Copper diffusion by exchange with a vacancy in ruthenium monosilicide (Pm-3m) (occupying the Ru lattice site, associated with a missing Ru atom) was studied in RPBE on r2SCAN geometries (remark: the same calculation in r2SCAN missed its lab check; an upper bound), where its extrinsic diffusion activation energy (fixed vacancy concentration) equals 3.16 eV.